First-principles data

Al (space group Fm-3m), in tension along [100], other stresses relaxed / DFT (r2SCAN) (remark: past the first instability in r2SCAN) / bond length d of the most stretched Al–Al pair at a tensile strain of 20% 3.070 Å / bond length d of the most stretched Al–Al pair at a tensile strain of 22.5% 3.107 Å / bond length d of the most stretched Al–Al pair at a tensile strain of 25% 3.144 Å / bond length d of the most stretched Al–Al pair at a tensile strain of 27.5% 3.182 Å / bond length d of the most stretched Al–Al pair at a tensile strain of 30% 3.221 Å / bond length d of the most stretched Al–Al pair at a tensile strain of 32.5% 3.259 Å